First-principles data

BeSiAsP in Cc; GW (G0W0 from r2SCAN); computed energy band gap: 1.98 eV
BiCaF6K in No. 174; r²SCAN; splitting of the top two valence bands: 0.98 eV
BaLiSe3U in No. 11; r2SCAN+rVV10; magnetic moment: 0.00 μB/atom
cubic double perovskite O6ScSr2Ta; r2SCAN shifted to the HSE06 gap; RI (long-wavelength limit): 2.00; optical dielectric constant: 3.99; RI at 589 nm: 2.04; Abbe number: 35; photon energy at which the direct absorption coefficient reaches 1 μm⁻¹: 5.16 eV; computed blueshift of the absorption onset from the bandgap: 0.38 eV